Computed values

DFT-r2SCAN run on GaPOS3 in P1 finished: calculated widest DOS gap near the Fermi level EF = 3.363 eV, calculated gap between the highest occupied and lowest unoccupied levels = 3.363 eV